According to DD-PBE0 on HSE06 geometries, interstitial fluorine paired with a missing silicon atom in 4H-silicon carbide (No. 186) (4H polytype, charge 0, spin 3/2, on the hexagonal site of Si, about Cs symmetry, nucleus: C with 4 Si at 1.87 to 1.89 Å, 2.87 Å from the atom with the most spin, mean of 3 alike) (remark: a state with opposed spins is lower; not HSE06's ground state) has an isotropic ¹³C hyperfine coupling a of 6.04 MHz, an axial ¹³C hyperfine coupling b (A∥ = a + 2b) of 1.37 MHz and a net spin on the atom (in its Voronoi cell) of 0.037 electrons.